First-principles data

Ir4VSc3 (space group R-3m); DFT (r2SCAN); net spin moment: 0.26 Bohr magnetons per atom
Tl2FeSe2 (space group Ibam); hybrid DFT (HSE06) (remark: not the ground state); net spin moment: 0.80 Bohr magnetons per atom
LaFe4Al8 (space group I4/mmm), spins ferromagnetic; LAK; net spin moment: 0.67 Bohr magnetons per atom
Ag2EuGeSi (space group I4mm); MS-PBEl; net spin moment: 1.36 Bohr magnetons per atom
Mn2N (space group Pnnm), +2% biaxial strain in the (001) plane; WC; net spin moment: 1.49 Bohr magnetons per atom
Pt5Co (space group P4/mmm); OFR2; net spin moment: 0.46 Bohr magnetons per atom
NiPdCo2Fe4 (space group Amm2); BLYP; net spin moment: 1.83 Bohr magnetons per atom
PtCo2 (space group P-3m1), (0001) in-plane biaxial strain of -1%; DFT (PBEsol); net spin moment: 1.21 Bohr magnetons per atom
MnCaCl4 (space group P2/m); LDA+U; net spin moment: 0.83 Bohr magnetons per atom
V3Se4 (space group P-1); DFT (LDA); net spin moment: 0.00 Bohr magnetons per atom
CoFeTaTi (space group F-43m), (001) in-plane biaxial strain of -1%; DFT (r2SCAN); net spin moment: 0.46 Bohr magnetons per atom
ZnRuMnMo (space group F-43m); DFT (PBEsol); net spin moment: 0.23 Bohr magnetons per atom
GaInMo2O8 (space group Imm2); DFT (r2SCAN); net spin moment: 0.17 Bohr magnetons per atom
NbRuCoGa (space group F-43m); AM05+SOC; net spin moment: 0.25 Bohr magnetons per atom
NiMn4InSe8 (space group F-43m); DFT (LDA); net spin moment: 1.02 Bohr magnetons per atom
Ho2CN2O2 (space group P-3m1), at 20 GPa; DFT (r2SCAN); net spin moment: 1.14 Bohr magnetons per atom
triuranium octoxide (space group Cmmm), +2.25% biaxial strain in (010), no Poisson relaxation; hybrid DFT (HSE06); net spin moment: 0.18 Bohr magnetons per atom
AmO2 (space group I41/amd); AM05+U; net spin moment: 1.67 Bohr magnetons per atom
ZnMnS2 (space group P3m1), AFM, alternating (10-11) planes; hybrid DFT (HSE06); net spin moment: 0.00 Bohr magnetons per atom
GaMn2Nb (space group Fm-3m), fixed MoMn2Ga cell; WC; net spin moment: 0.50 Bohr magnetons per atom
Mn2NiCo (space group P-6m2), fixed CoNiPt2 cell; TM; net spin moment: 2.42 Bohr magnetons per atom
HfMnCoPt (space group Pmmm); DFT (LDA); net spin moment: 0.87 Bohr magnetons per atom
ReTe2Cl12 (space group P-1), -2.4% uniaxial deformation along [001]; B1WC; net spin moment: 0.20 Bohr magnetons per atom
SnCo7 (space group Fm-3m), uniaxial [110] strain of +2.4%, laterally clamped; LAK; net spin moment: 1.56 Bohr magnetons per atom
Fe3As2O8 (space group P-1); r2SCAN+rVV10; net spin moment: 0.92 Bohr magnetons per atom
PtV2Zr2Se10 (space group P3m1), fixed Zr2Sn2PtSe10 cell; r2SCAN+rVV10; net spin moment: 0.15 Bohr magnetons per atom
infinite-layer NiLaO2, +0.8% uniaxial deformation along [001]; DFT (PBEsol); net spin moment: 0.04 Bohr magnetons per atom
MnGeO3 (space group Cmcm); DFT (PBEsol) (remark: not the ground state); net spin moment: 1.00 Bohr magnetons per atom
CrLiS2 (space group P-3m1), fixed LiCrSe2 cell; r2SCAN0; net spin moment: 0.75 Bohr magnetons per atom
AgMnBi (space group P4/nmm); hybrid DFT (HSE06); net spin moment: 0.00 Bohr magnetons per atom
Ni4CoMn3 (space group P4/mmm), +3% biaxial strain in (001), no Poisson relaxation; DFT (PBEsol); net spin moment: 1.16 Bohr magnetons per atom
NiRh7Pd2 (space group C2), +0.8% biaxial strain in the (001) plane; DFT (PBEsol); net spin moment: 0.07 Bohr magnetons per atom